DFT results

[VASP (PBEsol, Makov-Payne)] three-coordinated O vacancy next to Sn and Nb dopants in the polar phase of HfO2 (Δμ(O) = −4 eV): energy depth of the first captured electron = 2.82 eV, optical trap depth of the first electron = 3.96 eV, binding energy = -0.137 eV